DFT results

Compound; Case; Functional; Remark; Result
a-In-Ga-O (cation ratio In:Ga = 2:1); "O atom (bonded to 3 In and 1 Ga; to 2 In and 1 Ga without the defect; 2.70 Å from the defect) at an O vacancy holding two H (charge +2; as one H on metal and a hydroxyl; the missing O was bonded to 3 In and 1 Ga; nearest metals In at 2.1 Å, Ga at 2.1 Å, In at 2.4 Å, In at 2.6 Å and In at 3.3 Å)"; r²SCAN; "not checked against measurements; a learned potential made the glass; without the cell's charged background, about 0.2 eV higher per unit of positive charge; with the core hole its sign may differ"; "initial-state O 1s binding-energy shift (relative to its element's mean in the defect-free film) -0.14 eV; initial-state O 1s binding-energy shift (relative to the same atom without the defect) 0.22 eV"
amorphous In-Ga-Zn oxide (In:Ga:Zn = 4:1:1); "O atom (bonded to 3 In; 3.07 Å from the defect) at an O vacancy (charge 0; the missing O was bonded to 3 In and 1 Zn; nearest metals Zn at 1.9 Å, In at 2.0 Å, In at 2.1 Å, In at 2.3 Å and In at 3.7 Å)"; r²SCAN; "not checked against measurements; a learned potential made the glass; it may ionize in a larger cell; with the core hole its sign may differ"; "initial-state O 1s binding-energy shift (relative to its element's mean in the defect-free film) -0.58 eV; initial-state O 1s binding-energy shift (relative to the same atom without the defect) 0.21 eV"
non-crystalline In–Ga–Zn oxide with [In]:[Ga]:[Zn] = 1:2:1; interstitial H (charge +1); r²SCAN; "not checked against measurements; a learned potential made the glass; without the cell's charged background, about 0.2 eV higher per unit of positive charge; with the core hole its sign may differ; some sites include a lasting rearrangement of the glass"; "initial-state O 1s binding-energy shift (averaged over the O other than a hydroxyl's within 4 Å of the defect, relative to the same atoms without it, mean over 15 sites) 0.08 eV; initial-state O 1s binding-energy shift (averaged over the O other than a hydroxyl's within 4 Å of the defect, relative to the same atoms without it, lowest of 15 sites) -0.02 eV; initial-state O 1s binding-energy shift (averaged over the O other than a hydroxyl's within 4 Å of the defect, relative to the same atoms without it, highest of 15 sites) 0.15 eV"
non-crystalline In–Ga–Zn oxide with [In]:[Ga]:[Zn] = 2:3:1; "O atom (bonded to 3 In and 1 Ga; 2.79 Å from the defect) at an O vacancy holding one H (charge -1; as H on metal; the missing O was bonded to 2 In, 1 Ga and 1 Zn; nearest metals In at 1.5 Å, In at 1.8 Å, In at 2.6 Å, In at 2.8 Å and Ga at 3.4 Å)"; r²SCAN; "not checked against measurements; a learned potential made the glass; metals trap two of the electrons, and in HSE06 such forms are almost never as stable as charge +1; without the cell's charged background, about 0.2 eV higher per unit of positive charge; with the core hole its sign may differ"; "initial-state O 1s binding-energy shift (relative to its element's mean in the defect-free film) 0.46 eV; initial-state O 1s binding-energy shift (relative to the same atom without the defect) 0.17 eV"
non-crystalline In–Ga–Zn oxide with [In]:[Ga]:[Zn] = 5:1:3; "O atom (bonded to 1 In and 3 Zn; 2.76 Å from the defect) at an O vacancy (charge +2; the missing O was bonded to 1 In, 1 Ga and 2 Zn; nearest metals Zn at 2.0 Å, Zn at 2.3 Å, In at 2.6 Å, Ga at 2.9 Å and Ga at 3.2 Å)"; r²SCAN; "not checked against measurements; a learned potential made the glass; includes a lasting rearrangement of the glass; without the cell's charged background, about 0.2 eV higher per unit of positive charge; with the core hole its sign may differ"; "initial-state O 1s binding-energy shift (relative to its element's mean in the defect-free film) 0.20 eV; initial-state O 1s binding-energy shift (relative to the same atom without the defect) 0.30 eV"
a-In-Zn-O (cation ratio In:Zn = 1:5); "O atom (bonded to 1 In and 2 Zn; 3.24 Å from the defect) at an O vacancy holding one H (charge -1; as H on metal; the missing O was bonded to 3 In; nearest metals In at 2.1 Å, In at 2.1 Å, In at 2.3 Å, In at 3.5 Å and Zn at 3.5 Å)"; r²SCAN; "not checked against measurements; a learned potential made the glass; it may ionize in a larger cell; metals trap two of the electrons, and in HSE06 such forms are almost never as stable as charge +1; without the cell's charged background, about 0.2 eV higher per unit of positive charge; with the core hole its sign may differ"; "initial-state O 1s binding-energy shift (relative to its element's mean in the defect-free film) -0.58 eV; initial-state O 1s binding-energy shift (relative to the same atom without the defect) -0.08 eV"
reduced-density amorphous InGaZnO4 (ρ = 5.53 g cm⁻³); "O atom (bonded to 1 In, 1 Ga and 1 Zn; 3.29 Å from the defect) at an O vacancy holding two H (charge 0; as two H on metals; the missing O was bonded to 2 In and 1 Zn; nearest metals In at 2.0 Å, Zn at 2.1 Å, In at 2.1 Å, Zn at 3.6 Å and Zn at 3.6 Å)"; r²SCAN; "not checked against measurements; a learned potential made the glass; with the core hole its sign may differ"; "initial-state O 1s binding-energy shift (relative to its element's mean in the defect-free film) 0.03 eV; initial-state O 1s binding-energy shift (relative to the same atom without the defect) 0.12 eV"
amorphous In-Zn oxide (In:Zn = 2:1); "O atom (bonded to 3 In and 1 Zn; 3.64 Å from the defect) at interstitial H (charge -1; as a hydroxyl; nearest metals Zn at 2.6 Å, In at 2.7 Å, In at 2.8 Å, Zn at 2.9 Å and In at 3.1 Å)"; r²SCAN; "not checked against measurements; a learned potential made the glass; it may ionize in a larger cell; metals trap two of the electrons, and in HSE06 such forms are almost never as stable as charge +1; without the cell's charged background, about 0.2 eV higher per unit of positive charge; with the core hole its sign may differ"; "initial-state O 1s binding-energy shift (relative to its element's mean in the defect-free film) 0.33 eV; initial-state O 1s binding-energy shift (relative to the same atom without the defect) -0.39 eV"